Simulation summary

We ran r2SCAN on a Ga atom (bonded to 5 O; 3.30 Å from the defect) at an O vacancy (charge +2; the missing O was bonded to 3 Ga; nearest metals Ga at 1.8 Å, Ga at 1.9 Å, Ga at 3.3 Å, Ga at 3.5 Å and Ga at 3.6 Å) in amorphous ternary oxide containing indium and gallium in a mole ratio of 1 to 5 (remark: such values missed their lab check; a learned potential made the glass; includes a lasting rearrangement of the glass; the sign means little, as η is near 1) and found that its gallium-71 quadrupolar coupling C_Q is 12.0 MHz and its EFG asymmetry parameter η is 0.90. We ran HSE06 on r2SCAN geometries on a Ga atom (bonded to 5 O; 3.88 Å from the defect) at an O vacancy holding one H (charge +1; as H on metal; the missing O was bonded to 1 In, 1 Ga and 2 Zn; nearest metals Zn at 1.9 Å, Zn at 2.0 Å, Ga at 2.1 Å, In at 2.4 Å and In at 3.3 Å) in amorphous In-Ga-Zn oxide (In:Ga:Zn = 2:3:1) (remark: such values missed their lab check; a learned potential made the glass; the sign means little, as η is near 1) and found that its gallium-71 quadrupolar coupling C_Q is -11.1 MHz. When a Ga atom (bonded to 5 O at 1.89 to 1.97 Å) in amorphous InGaZnO_x (In/Ga/Zn molar ratio 1/2/1) (defect-free, quenched sample 7) is calculated with r2SCAN with semicore states (remark: such values missed their lab check; a learned potential made the glass), the gallium-71 quadrupolar coupling C_Q is -10.7 MHz. We ran r2SCAN with semicore states on a Ga atom (bonded to 5 O at 1.81 to 2.08 Å) in amorphous ternary oxide containing gallium and zinc in a mole ratio of 1 to 2 (defect-free, quenched sample 5) (remark: such values missed their lab check; a learned potential made the glass) and found that its gallium-71 quadrupolar coupling C_Q is -25.3 MHz. We ran r2SCAN on a Ga atom (bonded to 4 O; 3.68 Å from the defect) at an O vacancy (charge 0; the missing O was bonded to 1 In and 2 Zn; nearest metals Zn at 1.7 Å, Zn at 1.8 Å, In at 1.8 Å, In at 3.2 Å and Ga at 3.5 Å) in amorphous InGaZnO_x (In/Ga/Zn molar ratio 3/1/2) (remark: such values missed their lab check; a learned potential made the glass) and found that its gallium-71 quadrupolar coupling C_Q is 9.8 MHz and its EFG asymmetry parameter η is 0.81. We ran HSE06 on r2SCAN geometries on a Ga atom (bonded to 4 O; 3.55 Å from the defect) at an O vacancy (charge +2; the missing O was bonded to 3 Ga; nearest metals Ga at 1.9 Å, Ga at 2.1 Å, Ga at 2.4 Å, Ga at 3.3 Å and Ga at 3.3 Å) in amorphous InGaZnO_x (In/Ga/Zn molar ratio 1/3/2) (remark: such values missed their lab check; a learned potential made the glass; includes a lasting rearrangement of the glass) and found that its gallium-71 quadrupolar coupling C_Q is 21.5 MHz. We ran HSE06 on r2SCAN geometries on a Ga atom (bonded to 4 O; 3.84 Å from the defect) at an O vacancy (charge +2; the missing O was bonded to 2 Ga and 1 Zn; nearest metals Ga at 2.0 Å, Ga at 2.1 Å, Zn at 2.5 Å, Ga at 3.6 Å and Zn at 3.7 Å) in amorphous ternary oxide containing gallium and zinc in a mole ratio of 5 to 1 (remark: such values missed their lab check; a learned potential made the glass) and found that its gallium-71 quadrupolar coupling C_Q is -21.6 MHz. When a Ga atom (bonded to 4 O at 1.83 to 1.88 Å) in a-Ga$_{2}$O$_{3}$ (defect-free, quenched sample 7) is calculated with LAK on r2SCAN geometries (remark: such values missed their lab check; a learned potential made the glass), the gallium-71 quadrupolar coupling C_Q is 6.8 MHz.